PBEsol run on α-cristobalite SiO2(101) with a single-silanol density of 4.9 nm⁻², band of the Mo-Cl stretch of Cl bonded to Mo (mixed with the skeletal bend at Mo bonded to Cl and three O; one mode per cell) at the reacting site after the step O-SiMe3* + MoO2Cl2 → O-MoO2Cl* + SiMe3Cl (earlier: SiMe3(NMe2) binds at O-H and loses NMe2 as HNMe2), A_cell = 1.6 nm² (remark: the product may have lower forms) finished: mean bond distance of the stretching bonds = 2.264 Å